compound	case	method	remark	result
Ni substituting for Sc at the coincidence interface of Al3Sc(111) with Ti(0001)	one solute atom per 0.87 nm², matched at 1:4 surface cells, rotated by 0°, Ti strained by -1.6% and -1.6%	r²SCAN	this method missed its lab check; an idealized interface, with no sites tried inside the Ti; the conductor would break within itself first	ΔW_sep per solute atom (Rice-Wang), solute on the Ti fracture surface, negative for embrittlement 1.94 eV; ΔW_sep (solute on the Ti fracture surface) 0.36 J/m^2
reaction Al(dmap)(CH3)2* → Al(CH3)2* + dmap* on Al/Ni-terminated NiAl(110) precovered with 2.4 dmap per nm²	1.64 nm² cell, dmap: 1-dimethylamino-2-propoxide	RPBE//rev-vdW-DF2	the layer has a lower arrangement that the search missed; the layer rearranges into a higher form than its reference, and a lower one may exist; it binds differently on the clean surface	change in apparent activation energy relative to the clean surface, both measured from the gas phase 1.90 eV
reaction Ru(CH2CHCHCH2)(PhEt)* → Ru(CH2CHCHCH)(PhEt)* + H* on Ru(0001) precovered with 3.8 NH per nm²	1.59 nm² cell, PhEt: ethylbenzene	harmonic transition-state theory on RPBE//rev-vdW-DF2	may be too fast, as any rise to the separated fragments isn't counted	log10 of the reactive sticking coefficient at 300 °C, neglecting site blocking by the layer -14.3
amorphous In-Ga-Zn oxide (In:Ga:Zn = 1:2:1)	Ga atom (with a share of the trapped electrons; neighbours O at 1.89, 1.95 and 1.96 Å; nearest metal Ga at 2.49 Å; 2.61 Å from the defect) at interstitial H (charge -1; as a hydroxyl; nearest metals Zn at 2.3 Å, Ga at 2.6 Å, In at 2.7 Å, In at 2.7 Å and In at 2.8 Å)	r²SCAN	not checked against measurements; a learned potential made the glass; metals trap two of the electrons, and in HSE06 such forms are almost never as stable as charge +1; includes a lasting rearrangement of the glass; without the cell's charged background, about 0.2 eV higher per unit of positive charge; with the core hole its sign may differ	Ga 1s BE shift (initial state only) vs. mean Ga BE of the defect-free film 0.42 eV; initial-state Ga 1s core-level shift (CLS) from the same atom's binding energy in the pristine structure 0.60 eV